Simulation summary

formula	symmetry	system	functional	longest distance from I to its first shell of neighbours [Å]	strain normal to the (001) plane [%]
ordered CrSeCl0.5I0.5	#25	+2% biaxial strain in the (001) plane	r2SCAN+rVV10	2.696	-2.035